DFT results

According to PET-OMat-S (machine-learned potential), MnFeCo3Pt3 (space group R-3m) has a formation enthalpy of -0.11 eV/atom.
According to MACE-MPA-0 (machine-learned potential), ZrHfO4 (space group P2/c) has a formation enthalpy of -3.62 eV/atom.
At the PET-MAD-S 1.6 (machine-learned potential) level, KIF4 (space group I4/mcm) shows a formation enthalpy of -2.07 eV/atom.
At the rev-vdW-DF2 level, Ti2WMoTe8 (space group P-6m2) shows a formation enthalpy of -0.35 eV/atom.
At the DFT-PBE level, Ga3Al2P3Sb2 (space group R3m) (remark: doubtful: it includes the strain energy of another functional's geometry) shows a formation enthalpy of -0.29 eV/atom.
At the PBE+D3(BJ) level, TiSnS4 (space group P2/m) shows a formation enthalpy of -0.91 eV/atom.
According to DFT (LDA), NbMoO5 (space group I4mm) (remark: doubtful: it includes the strain energy of another functional's geometry) has a formation enthalpy of -2.40 eV/atom.
At the MACE-MPA-0+D3(BJ) (machine-learned potential) level, Ga2Al5As7 (space group C2) (C2 order with 43% unlike pairs) shows a formation enthalpy of -0.40 eV/atom.
At the LAK level, ZrHfSi2 (space group Pmmm) (remark: doubtful: it includes the strain energy of another functional's geometry) shows a formation enthalpy of -0.39 eV/atom.
According to DFT-PBEsol, ZrWC (space group Ima2) has a formation enthalpy of 0.02 eV/atom.
According to DFT (LDA), In5NAs4 (space group R3m) has a formation enthalpy of -0.06 eV/atom.
At the revPBE level, Pb2SrHfO6 (space group Fm-3m) shows a formation enthalpy of -1.62 eV/atom.
According to DFT-PBEsol, Fe2Co3Mn3 (space group R-3m) has a formation enthalpy of 0.11 eV/atom.
At the DFT-PBEsol level, CoPt2Ni (space group R3m) shows a formation enthalpy of 0.01 eV/atom.
At the r2SCAN+D3(BJ) level, In2NP (space group P-6m2) shows a formation enthalpy of 0.62 eV/atom.
According to PBE+U, Mg2NiZn7O10 (space group Cm) has a formation enthalpy of -1.95 eV/atom.
According to PBE+D3(BJ), In2SeS (space group P3m1) has a formation enthalpy of -0.52 eV/atom.
According to DFT-PBE, GaAlN2 (space group Pm) has a formation enthalpy of -0.93 eV/atom.
According to DFT-r2SCAN, cubic ScF3 has a formation enthalpy of -4.26 eV/atom. As measured, it has a formation enthalpy of -1629.2 kJ/mol (298 K).
According to PBE+D3(BJ), In2GaSe2S2 (space group P3m1) has a formation enthalpy of -0.52 eV/atom.
According to PET-MAD-S 1.6 (machine-learned potential), SiIrGe (space group P6_3/mmc) has a formation enthalpy of 0.58 eV/atom.
According to DFT-PBEsol, LiAuS (space group P63/mmc) has a formation enthalpy of -0.51 eV/atom.
At the PET-MAD-S 1.6 (machine-learned potential) level, PdGa2 (space group I4/mcm) shows a formation enthalpy of -0.40 eV/atom.
At the SevenNet-l3i5 (machine-learned potential) level, TiZr2Si (space group R-3m) (remark: not the ground state) shows a formation enthalpy of -0.29 eV/atom.